DFT results

r²SCAN predicts that Cs2PoSeS (space group Cc) has a calculated band-gap energy of 1.06 eV.